Computed values

r2SCAN gives Rb2Zr6O13 in C2/m an EFG tensor eigenvalue Vzz for Rb of 5.37 ×10²¹ V/m², an electric field gradient asymmetry η at the rubidium nucleus of 0.39, a Rb quadrupolar coupling magnitude of 17.3 MHz and a maximum rubidium nuclear quadrupole resonance (NQR) frequency of 8.88 MHz.